DFT-HSE06 predicts that C$_{18}$H$_{34}$MgN$_{4}$O$_{14}$ [P-1] has a calculated band gap E$_{g}$ of 4.17 eV.
r2SCAN+rVV10 gives Cs3GaPu2Br9 [P-3m1] a DOS at E$_{F}$ with SOC of 0.45 per eV per atom.
r2SCAN+rVV10 predicts that PbCN2 [Pnma] has a C$_{11}$ of 91.8 GPa, a C$_{12}$ of 39.3 GPa, a C$_{13}$ of 32.1 GPa, a C$_{22}$ of 77.9 GPa, a C$_{23}$ of 22.3 GPa and a C$_{33}$ of 45.4 GPa.
DFT-r2SCAN predicts that ZrOSe [P2$_{1}$3] has a m$_{e}$* (DOS) of 3.9 m0, an effective density of states in the conduction band at 300 K of 1.9e+20 cm⁻³, an energy offset of the second conduction band from the first of 0.00 eV, a m$_{h}$* of 1.0 m0, a hole DOS effective mass of 2.0 m0 and an effective DOS N$_{v}$ (T = 300 K) of 7.3e+19 cm⁻³.
DFT-r2SCAN predicts that Ba$_{2}$RhPt$_{3}$Ga$_{4}$ [P-4m2] has a ħω_p of 3.63 eV, an rms electron group velocity at E$_{F}$ of 5.22 ×10⁵ m/s, a figure of merit ρ$_{0λ}$ of 20.5 ×10⁻¹⁶ Ω m², a min. plasma freq. of 2.77 eV, a ħω_p (max) of 3.98 eV and a ρλ along the most favorable axis of 16.5 ×10⁻¹⁶ Ω m².
DFT-r2SCAN gives MgAg$_{2}$Zn [Imm2] a L* of 88, an a* value of 4, a CIELAB b* (+ yellow, − blue) of -4 and a C* of 6.
r2SCAN+rVV10 gives YMgScSe$_{4}$ [Imma] an electric field gradient (EFG) V$_{zz}$ at yttrium nuclei of 0.92 ×10²¹ V/m², a η of the EFG at Y of 0.51, an electric field gradient (EFG) V$_{zz}$ at magnesium nuclei of 0.167 ×10²¹ V/m², a η of the EFG at Mg of 0.59, a magnitude of e²qQ/h at the Mg site of 0.804 MHz and a highest ν$_{NQR}$(Mg) of 0.228 MHz.
DFT-r2SCAN predicts that TiNiPtAl [F-43m] has a L* of 74, an a* value of 2, a CIELAB b* (+ yellow, − blue) of -1 and a C* of 2.
r2SCAN+rVV10 shifted to the HSE06 gap gives Sb3SBr7 [Cm] a refractive index (589 nm, 17° from c) of 2.49, a RI at 589 nm (vibration direction 58° from a) of 2.68 and a refractive index n$_{b}$ at 589 nm of 2.74.
r2SCAN+rVV10 predicts that K$_{2}$SnSbH [P2$_{1}$/m] has a m$_{e}$* (DOS) of 0.41 m0, an effective density of states in the conduction band at 300 K of 6.5e+18 cm⁻³, an energy offset of the second conduction band from the first of 0.34 eV, a m$_{h}$* of 0.51 m0, a hole DOS effective mass of 0.69 m0 and an effective DOS N$_{v}$ (T = 300 K) of 1.4e+19 cm⁻³.
r2SCAN shifted to the HSE06 gap predicts that tritin tetraoxide [Pbam] has a calculated excess of the optical onset over the energy gap of 1.01 eV, a lowest photon energy with direct absorption coefficient α$_{dir}$ ≥ 10 μm⁻¹ of 3.05 eV, a direct-transition absorption coefficient α(589 nm) of 0.85 per μm and an ideal solar conversion efficiency of a 0.5 micron thick PV cell without phonon-assisted absorption of 13.9 %.
DFT-r2SCAN predicts that BaCdPH [R-3m] has a m$_{e}$* (DOS) of 0.84 m0, an effective density of states in the conduction band at 300 K of 1.9e+19 cm⁻³, an energy offset of the second conduction band from the first of 1.12 eV, a m$_{h}$* of 0.50 m0, a hole DOS effective mass of 1.1 m0 and an effective DOS N$_{v}$ (T = 300 K) of 2.8e+19 cm⁻³.
DFT-r2SCAN gives MgAu3Zn [P21/m] a d$_{NN}$(Au–Zn) of 2.72 Å and a d$_{NN}$(Mg–Au) of 2.77 Å.
DFT-r2SCAN gives Pd$_{2}$AuGa [P4/mmm] a per-atom electron population of the occupied Ga(4p) states of 2.0 and an occupied Ga 4p band center relative to the Fermi level of -4.30 eV.
r2SCAN+rVV10 gives Ca6SiN2 [C2/m] a number of electrons outside the atoms per formula unit of 0.38.
DFT-HSE06 gives AgSeF$_{5}$ [Pnma] a calculated E$_{g}$ (direct) of 5.25 eV, a calculated E$_{gap}$ with SO coupling of 5.09 eV and a calculated lowest direct bandgap including spin-orbit interaction of 5.11 eV.
DFT-r2SCAN gives SrLa$_{2}$Ni [R3m] a per-atom electron population of the occupied La(5d) states of 2.3, an occupied La 5d band center relative to the Fermi level of -1.65 eV, a per-atom electron population of the occupied La(4f) states of 0.1, an occupied La 4f band center relative to the Fermi level of -1.68 eV, a per-atom electron population of the occupied Ni(3d) states of 8.8 and an occupied Ni 3d band center relative to the Fermi level of -2.50 eV.
DFT-r2SCAN gives AgNpTiO$_{6}$ [P-31c] a per-atom electron population of the occupied Ag(4d) states of 9.8, a barycentre of the filled part of the Ag 4d band referenced to the valence band edge E$_{v}$ of -1.45 eV, a per-atom electron population of the occupied Np(6d) states of 1.6, a barycentre of the filled part of the Np 6d band referenced to the valence band edge E$_{v}$ of -4.53 eV, a per-atom electron population of the occupied Np(5f) states of 3.5 and a barycentre of the filled part of the Np 5f band referenced to the valence band edge E$_{v}$ of -2.74 eV.
DFT-r2SCAN predicts that Pt$_{15}$Zn$_{4}$Sb [P4/mmm] has a per-atom electron population of the occupied Pt(5d) states of 9.0, an occupied Pt 5d band center relative to the Fermi level of -3.37 eV, a per-atom electron population of the occupied Zn(3d) states of 10, an occupied Zn 3d band center relative to the Fermi level of -7.09 eV, a per-atom electron population of the occupied Sb(5s) states of 1.7 and an occupied Sb 5s band center relative to the Fermi level of -10.02 eV.
DFT-r2SCAN predicts that TlIr(PO$_{4}$)$_{2}$ [C2/m] has a d$_{NN}$(P–O) of 1.48 Å, a d$_{NN}$(Ir–O) of 1.94 Å and a d$_{NN}$(Tl–O) of 2.89 Å.
DFT-r2SCAN gives MnPt3Zn2 [P4/mmm] an incompressibility of 191 GPa.
DFT-r2SCAN predicts that URhSi [Pnma] has a d$_{NN}$(Rh–Si) of 2.47 Å and a d$_{NN}$(U–Rh) of 2.93 Å.
DFT-r2SCAN gives YSi$_{3}$ [I4/mmm] a L* of 83, an a* value of 1, a CIELAB b* (+ yellow, − blue) of 1 and a C* of 1.
r2SCAN+U gives Cs$_{2}$KCoF$_{6}$ [Immm] a C$_{44}$ of 16.2 GPa, a C$_{55}$ of 15.7 GPa and a C$_{66}$ of 11.6 GPa.
DFT-r2SCAN gives cobalt disulphide [Pnnm] a N(E$_{F}$) of 0.33 per eV per atom.
DFT-HSE06 predicts that MgCrO(PO$_{4}$) [C2/c] has a calculated E$_{g}$ (direct) of 4.09 eV.
r2SCAN+rVV10 gives C$_{32}$H$_{24}$N$_{2}$O$_{14}$Rh$_{2}$ [P-1] a band-gap shift per unit pressure of -89.2 meV/GPa, a calculated change in band gap per unit volumetric strain of 0.91 eV, a calculated volume deformation potential of the minimum direct band gap of 0.91 eV, a d(log moment)/d(log volume) of 0.00 and a bulk modulus (K) of 10.2 GPa.
DFT-r2SCAN predicts that Zr$_{3}$Mo [P4/mmm] has a ⟨q$_{Bader}$⟩(Zr) of 0.46 e and a ⟨q$_{Bader}$⟩(Mo) of -1.39 e.
r2SCAN+rVV10 predicts that CmHBr$_{2}$ [P6$_{3}$/mmc] has a m$_{e}$* (DOS) of 13 m0, an effective density of states in the conduction band at 300 K of 1.1e+21 cm⁻³, an energy of the next same-spin conduction band above the lowest conduction band of 0.00 eV, a m$_{h}$* of 1.4 m0, a hole DOS effective mass of 1.5 m0 and an effective DOS N$_{v}$ (T = 300 K) of 4.5e+19 cm⁻³.
DFT-r2SCAN gives NbVFe [Amm2] an incompressibility of 178 GPa.
DFT-r2SCAN predicts that YbPd$_{2}$Al$_{3}$ [P6/mmm] has an Yb 5d partial density of states at the Fermi level per eV per Yb atom of 0.57, an Yb 4f partial density of states at the Fermi level per eV per Yb atom of 3.97, a Pd 4d partial density of states at the Fermi level per eV per Pd atom of 0.17 and an Al 3p partial density of states at the Fermi level per eV per Al atom of 0.34.
DFT-r2SCAN predicts that LaPt2GeSi [P4/nmm] has a per-atom electron population of the occupied La(5d) states of 2.2, an occupied La 5d band center relative to the Fermi level of -2.97 eV, a per-atom electron population of the occupied La(4f) states of 0.2, an occupied La 4f band center relative to the Fermi level of -2.36 eV, a per-atom electron population of the occupied Pt(5d) states of 8.9 and an occupied Pt 5d band center relative to the Fermi level of -4.06 eV.